Within r²SCAN, orthorhombic NaGeAsO5 in Pbam, No. 55 is found to have a magnetic moment of 0.00 Bohr magnetons per atom.

Within PBE, tetragonal TbSbTe in P4/nmm, No. 129 (remark: 4f moments left out) is found to have a magnetic moment of 0.00 Bohr magnetons per atom.

monoclinic CuGaI4 in Pc, No. 7 was studied in r²SCAN+rVV10, where its magnetic moment equals 0.00 Bohr magnetons per atom.

Within r²SCAN+rVV10, B1 CsF is found to have a magnetic moment of 0.00 Bohr magnetons per atom.

Within vdW-DF-cx, trigonal MgAl2H8 in P-3m1, No. 164 is found to have a magnetic moment of 0.00 Bohr magnetons per atom.

Within r²SCAN+U, orthorhombic Ra2MnSiO6 in Pmc21, No. 26 is found to have a magnetic moment of 0.00 Bohr magnetons per atom.

hexagonal PrCd3As3 in P63/mmc, No. 194 was studied in r²SCAN (remark: 4f moments left out), where its magnetic moment equals 0.00 Bohr magnetons per atom.

tetragonal LaAlO3 in I4/mcm, No. 140 was studied in r²SCAN, where its magnetic moment equals 0.00 Bohr magnetons per atom.

tetragonal SrVN2 in P4/nmm, No. 129 was studied in r²SCAN, where its magnetic moment equals 0.00 Bohr magnetons per atom.

tetragonal Rb2CuMnF6 in I4/mmm, No. 139 was studied in r²SCAN+U, where its magnetic moment equals 0.60 Bohr magnetons per atom.

Within r²SCAN+rVV10, monoclinic ClF in Cm, No. 8 is found to have a magnetic moment of 0.00 Bohr magnetons per atom.

Within PBE, hexagonal CsNaO in P63mc, No. 186 is found to have a magnetic moment of 0.00 Bohr magnetons per atom.

Within r²SCAN, trigonal La2O2Te in P-3m1, No. 164 is found to have a magnetic moment of 0.00 Bohr magnetons per atom.

monoclinic Li4PdPt2O8 in C2/m, No. 12 was studied in r²SCAN, where its magnetic moment equals 0.00 Bohr magnetons per atom.

Within r²SCAN+rVV10, rhombohedral LiNbN2 in R-3m, No. 166 is found to have a magnetic moment of 0.00 Bohr magnetons per atom.

Within r²SCAN+rVV10, orthorhombic PbLu2O4 in Cmcm, No. 63 is found to have a magnetic moment of 0.00 Bohr magnetons per atom.